Calculated properties

## trigonal LaAl2C2 (10-11) in P-3m1, 11.0 Å thick layer
vdW-DF3-opt1 results
WF: 2.70 eV

## trigonal Ba2MgSn6 (11-20) in P-3m1, 13.9 Å thick layer
DFT (r2SCAN) results
WF: 3.89 eV

## L21 TaNi2Al (110), 12.6 Å thick layer
DFT (LDA) results
WF: 4.65 eV

## orthorhombic NbPtSi (110) in Pnma, 8.2 Å thick layer
DFT (r2SCAN) results
WF: 4.35 eV

## hexagonal Ti4SnBiN2 (11-20) in P-6m2, 8.0 Å thick layer
DFT (PBEsol) results
WF: 3.81 eV

## tetragonal Ti4CuBi2 (101) in I4/mcm, 6.5 Å thick layer
DFT (r2SCAN) results
WF: 3.80 eV

## tetragonal Pd5Cu4 (110) in I4/mmm, 22.7 Å thick layer
vdW-DF3-opt2 results
WF: 5.32 eV

## Pd4Au3In2 in C2/m, (001) surface, 8.3 Å film
DFT (PBEsol) results
WF: 4.93 eV

## RuPt5Pd4 in P4/mmm, (101) surface, 10.8 Å film
DFT (r2SCAN) results
WF: 4.99 eV

## tetragonal Y4Ga2N (001) in I4/mmm, 14.8 Å thick layer
DFT (r2SCAN) results
WF: 2.87 eV

## tetragonal MnFe4Ni5 (110) in P4/m, 3.9 Å thick layer
DFT (r2SCAN) results
WF: 4.00 eV

## monoclinic IrIn (010) in C2/m, 6.7 Å thick layer
DFT (LDA) results
WF: 4.84 eV

## monoclinic CaMgAuIn (110) in C2/m, 4.1 Å thick layer
DFT (PBEsol) results
WF: 3.05 eV

## CaPd2InGa, (100)-oriented film, around 9 Å in thickness, indices relative to the ordered structure's axes
HSE12 results
WF: 3.79 eV

## monoclinic IrGeSe (001) in P2_1, 14.2 Å thick layer
DFT (PBEsol) results
WF: 4.74 eV

## orthorhombic Ti2NbAl3 (010) in Cmmm, 11.9 Å thick layer
DFT (r2SCAN) results
WF: 4.01 eV

## orthorhombic Sc6Cu5Zn (010) in Cmmm, 6.8 Å thick layer
DFT (PBEsol) results
WF: 3.58 eV

## ScNi3Ga2 in P63/mmc, (10-10) surface, 10.5 Å film
hybrid DFT (HSE06) results
WF: 4.39 eV

## NbMo3S4Se4 in Cm, sheet, 1 layer
BEEF-vdW results
WF: 5.86 eV

## orthorhombic Mg5In6Al (001) in Immm, 6.8 Å thick layer
DFT (PBEsol) results
WF: 3.98 eV

## tetragonal WMo2Cr (110) in P4/mmm, 8.7 Å thick layer
WC results
WF: 4.73 eV

## SrPd2P4 in I4/mmm, (100) surface, 3.4 Å film
DFT (LDA) results
WF: 4.92 eV

## CaIrSn3 in I4mm, (100) surface, 7.1 Å film
DFT (LDA) results
remark: doubtful: the cells may differ in a second way, such as a distortion that only some of them made, so their differences needn't come from the stated change
WF: 4.07 eV

## BaPt2Ga2, (100)-oriented film, approximately 9 Å thick, with Al on the outermost Ga sites
DFT (PBEsol) results
WF: 3.49 eV

## tetragonal Pt4Si (100) in P4/nmm, 5.9 Å thick layer
r2SCAN+D3(BJ) results
WF: 5.35 eV

## ScAuAgGa, (110)-oriented film, ~9 Å thick
DFT (LDA) results
WF: 4.37 eV

## hexagonal CrRu3 (11-20) in P-6m2, 8.0 Å thick layer
hybrid DFT (HSE06) results
WF: 4.37 eV

## Ni4Cu5 in I4/mmm, (110) surface, 10.5 Å film
DFT (PBEsol) results
WF: 5.03 eV

## monoclinic W3Ag2 (110) in C2/m, 8.4 Å thick layer
DFT (r2SCAN) results
WF: 4.97 eV

## Cu3Au-type PtCu3 (111), 10.6 Å thick layer
DFT (LDA) results
WF: 5.39 eV

## tetragonal PtNi2Cu5 (100) in I4/mmm, 7.2 Å thick layer
HISS results
WF: 4.75 eV

## YAu, (100)-oriented film, approximately 11 Å thick, with Ag on the outermost Au sites
DFT (LDA) results
WF: 3.01 eV